Computed values

r2SCAN run on ordered Cu3Si0.5Ge0.5 (space group Pmm2), 1 + 1 superlattice finished: average nearest-neighbor distance around Si (CN = 12) = 2.556 Å